Computed values

Compound, Symmetry, System, Theory, Remark, Result
"a single Ru adatom at a B step (with a triangular microfacet), with Ti in every third site of its edge, of Ru(0001)", -, -, transition-state theory on RPBE with PBEsol's prefactor, "the same calculation in r2SCAN+rVV10 missed its lab check on barriers; the adatom is metastable, as it's lower once it enters or rearranges the surface; functionals disagree on its spin; the added element's arrangement is assumed; the prefactor is assumed, and may be tenfold off", per-path rate constant for interlayer exchange down the step at 25 °C 2.7e+07 s⁻¹; per-path rate constant for interlayer exchange down the step at 100 °C 2.9e+08 s⁻¹; per-path rate constant for interlayer exchange down the step at 250 °C 4.4e+09 s⁻¹; per-path rate constant for interlayer exchange down the step at 400 °C 2e+10 s⁻¹
InGaZnO4 in a low-density amorphous state at 4.75 g/cm³, -, "In atom (bonded to 6 O at 2.09 to 2.35 Å), defect-free, quenched sample 8", r²SCAN with semicore states, "such values missed their lab check, which had only other elements; a learned potential made the glass", indium-115 quadrupolar coupling C_Q -134 MHz
P21/c ZrO2 with 3.12% of the cations replaced by Ge and 3.12% by Ti, -, "stress-free, one quasi-random Zr30GeTiO64 cell", LDA, not checked against measurements, shortest axis of the pseudocubic unit cell 5.069 Å; intermediate pseudo-cubic cell parameter 5.148 Å; largest of the three pseudocubic cell lengths 5.245 Å
TiN(100) (clean surface), -, "reaction RuCp2 → C10H9Ru* + H* (by C-H scission, with the H going to the surface's N; RuCp2 = bis(cyclopentadienyl)ruthenium) at a full inhibitor layer of ethanol (bound by EtOH → C2H5O* + ½ H2; 6.7 per nm²), less one molecule per cell,, 1.78 nm² cell", rev-vdW-DF2//r²SCAN+rVV10, not checked against measurements, "final-state energy with products adsorbed, relative to reactants at infinite separation 1.86 eV"
interstitial chlorine just below the aluminum-terminated (100) surface of RuAl, -, "1.4 Cl atoms/nm², most stable site up to 2.15 Å deep", rev-vdW-DF2, this method missed its lab check on pure metals; a host atom moved far off its site, Cl absorption energy relative to gas-phase HCl − ½ H2 (negative = exothermic) 4.75 eV; energy referenced to chlorine adsorbed on the surface 6.74 eV
bare W(110), -, "ordered monolayer of the sulfonic acid C12H26O3S (R-SO3H → RSO3* + ½ H2, R = dodecyl), 3.54 molecules per nm², 1 per cell", rev-vdW-DF2, -, total number of gauche linkages in the tails 0 per cell; mean number of surface anchoring bonds 3 per molecule; average length of the bonds between the molecule's oxygen and surface tungsten 2.26 Å
m-hafnium dioxide, -, "Li_Hf center, in its lowest form at each charge", HSE06, not checked against measurements, "minimum eigenvalue of the elastic dipole tensor P(q = -3), electron chemical potential at the VBM (positive for a defect that expands the host) 1.3 eV; intermediate principal value of the elastic dipole tensor (positive = expansive) for charge state -3, Fermi level at the VBM 2.7 eV; highest principal component of the elastic dipole tensor, P_max (charge state -3, Fermi level at the valence band maximum, positive for expansion of the host) 15.3 eV"
short-circuited metal-ferroelectric-metal capacitor with (001)-oriented Pca21 Hf0.5Zr0.5O2 and RuAl(110) electrodes, -, "4 cation planes thick, ordered alloy, CsCl-type RuAl strained to fit the film, abrupt single-domain model, polarization counted from cubic fluorite, at the interface that the polarization points toward", r²SCAN+rVV10, not checked against measurements; the film reconstructed here, "number of contacts from film O to electrode Al, normalized by interface area 5.0 per nm²; shortest contact distance between film O and electrode Al atoms 1.83 Å; average length of interfacial contacts between O atoms of the film and Al atoms of the electrode 1.91 Å; number of contacts from film O to electrode Ru, normalized by interface area 7.6 per nm²; shortest contact distance between film O and electrode Ru atoms 2.17 Å; average length of interfacial contacts between O atoms of the film and Ru atoms of the electrode 2.33 Å"
P in place of one Si atom in the top plane of the Si-terminated C49-TiSi2(021) surface, -, axes a < c < b, rev-vdW-DF2, this method missed its lab check on pure metals; the real surface would probably be partly covered by its own adatoms, E_form(P_Si) with respect to PH3(g) − 3/2 H2(g) and solid Si -1.38 eV; E_segr from a like site at 5.4 Å depth to this site (negative if exothermic) -0.75 eV
clean Mo(110) surface, -, "surface Mo atom (bonded to 10 Mo, and to W of the adsorbate; level with the adsorbate-free surface's top heavy atom; one of 2 alike) beside the adsorbed product of the step WF4* → WF3* + F* (earlier: WF6 dissociates at its bond to F, then the fragment gives F to the face), coverage 0.89 per nm²", PBEsol ΔSCF on r²SCAN+rVV10 geometries, "its lab check passed, but had no case like this; the product may have lower forms", "Mo 3d5/2 binding energy (referenced to the Fermi level, calibrated to one measured line) 227.55 eV; Mo 3d5/2 relative binding energy (substrate line set to zero) -0.35 eV"
TeF3 + F channel of gas-phase TeF4 dissociation, -, -, PBE0-D3(BJ)//ωB97X-D3(BJ), not checked against measurements, energy required to break the bond at T = 0 K 4.22 eV
near-interface N dangling bond back-bonded to three Ga for Si3N4 on polar GaN faces, -, "1.1 Å into the GaN from interface 2, the N face, (000-1), of GaN against Si3N4, Fermi level at the VBM of GaN, against H2 molecules", r2SCAN, one site in one model; not checked against measurements, E_form(q = 0) with respect to the H-passivated site 2.49 eV; E_form(q = -1) with respect to the H-passivated site 3.36 eV
(101)-oriented α-cristobalite SiO2 with 4.9 single surface silanol groups per square nanometer, -, "etch step (*O)GeF3 + H2O(g) → *OH + GeF3(OH)(g) (H2O breaking the last Ge-O back bond; once the site has reacted with 2 HF; Ge in place of the reacting Si atom; the site also has a dative bond to *OH), 1.63 nm² cell", r²SCAN+rVV10, -, pre-reaction highest occupied energy level of the slab with respect to vacuum -8.01 eV; vacuum-referenced lowest unoccupied eigenvalue of the slab prior to the step -2.61 eV; position of the slab's highest occupied electronic level after the step and loss of any gaseous product (vacuum level set to zero) -8.13 eV; position of the slab's lowest empty electronic level after the step and loss of any gaseous product (vacuum level set to zero) -1.62 eV
[TeO2(OH)4]²⁻ dissolved in water, -, "octahedral, singlet", ωB97M-V/SMD//B3LYP-D4 with 12 explicit outer waters, -, average net IAO charge on all outer waters combined -0.68 e
LiAl (lithium aluminide), "Fd-3m, no. 227", Li_i center, PBEsol + defect scattering theory, not checked against measurements; may not be converged with the cell's size; a host atom left its site as it relaxed; another form has nearly the same energy, residual resistivity per atomic percent in the dilute limit 22.2 μΩ cm per at.%
c-elemental silicon, -, "(As_Si–C_Si) defect complex, net spin 1 μB at charge 0 and 0 μB at charge -1", r2SCAN, the pair isn't bound at some charges, mass-weighted displacement ΔQ between charge states 0 and -1 1.02 amu^½ Å; peak atomic displacement for the 0/-1 charge-state pair 0.16 Å